First-principles data

Within r²SCAN, RhPdAs (space group P4/nmm, No. 129) (+0.8% strain applied along the [100] axis) is found to have a cell length c of 6.160 Å, a ρ of 10.10 g/cc, an average distance from each atom to its closest neighbor of 2.410 Å, a distance from palladium to the closest atom in its first coordination shell of 2.396 Å, a d_max from Pd to its first coordination shell of 2.396 Å and a mean transverse strain ε_trans of -0.271 %.
Within r²SCAN, Ga2Al2N3P (space group R3m, No. 160) is found to have a density of states within about 0.2 eV of the Fermi energy of 0.072 states/eV per atom.
Within SevenNet-0 (machine-learned potential), V3CdN2 (space group P63/mmc, No. 194) is found to have a mean atomic volume of 11.7 Å3/atom.
Within vdW-DF3-opt1, C11H12FIN4O3 (space group P1, No. 1) (at p = 1 GPa) is found to have an electron effective mass of 1.77 m0.
Within PET-OMat-S (machine-learned potential), SnTiSe4 (space group P-42c, No. 112) (at p = 4.5 GPa) is found to have a mean atomic volume of 26.0 Å3/atom.
Within HSE06, Mg4La2PtAg (space group Amm2) is found to have a density of states within about 0.2 eV of the Fermi energy of 0.469 states/eV per atom, a Hill-averaged shear modulus GH of 25.69 GPa, a polycrystalline Young's modulus (Hill) of 66.46 GPa, a Poisson's ratio (Voigt–Reuss–Hill average) of 0.293, a longitudinal sound speed in the polycrystalline material of 3.909 km/s and an aggregate shear-wave velocity VS of 2.114 km/s.
Mg5Zn (space group Amm2, No. 38) ((100) in-plane biaxial strain of +3%, no out-of-plane cell relaxation) was studied in HSE06, where its density of states within about 0.2 eV of the Fermi energy equals 0.333 states/eV per atom, its E_strain equals 11.03 meV per atom and its average in-plane normal stress (+ tensile, − compressive) equals 2.519 GPa.
Mn3Au5 (space group Cmmm, No. 65) (at p = 6 GPa) was studied in HSE06, where its magnetic moment per atom equals 1.71 Bohr magnetons per atom.
Within r²SCAN, Nb2CuAl3 (space group R-3m) is found to have a formation energy of -0.49 eV/atom.
Within GGA-PBEsol, CeMn3B2 (space group P6/mmm, No. 191) is found to have a formation energy of -0.34 eV/atom.
YSc2GaC (space group P4/mmm, No. 123) was studied in GGA-PBEsol, where its mean atomic volume equals 19.0 Å3/atom.
Within PET-OMat-S (machine-learned potential), K2MgCl2Br2 (space group I4/mmm, No. 139) (remark: without LO-TO splitting) is found to have a highest optical phonon frequency at Γ of 262 cm⁻¹.
Within r²SCAN, BaPt3Cu2 (space group P6/mmm, No. 191) is found to have a density of states within about 0.2 eV of the Fermi energy of 0.455 states/eV per atom.
Within rSCAN, scheelite-type potassium pertechnetate (space group I41/a, No. 88) ((001) in-plane biaxial strain of +1.6%, no out-of-plane cell relaxation) (remark: doubtful) is found to have a directional harmonic mean hole mass ⟨1/mh*⟩⁻¹ of 5.460 m0.
Within GGA-PBEsol, LuCu6O8 (space group Fm-3m, No. 225) is found to have a mean atomic volume of 12.8 Å3/atom.
Within GGA-PBEsol, ordered Ba0.5Sr0.5TlI3 (space group R3, No. 146) (remark: doubtful) is found to have an electron effective mass of 0.92 m0.